When C20H17ClN2O4 (P1, No. 1) (at a pressure of 1.5 GPa) is calculated with LDA, the calculated smallest direct gap is 2.977 eV. When BaPd2Te4 (P2_1/m, No. 11) is calculated with r2SCAN, the calculated smallest direct gap is 0.572 eV.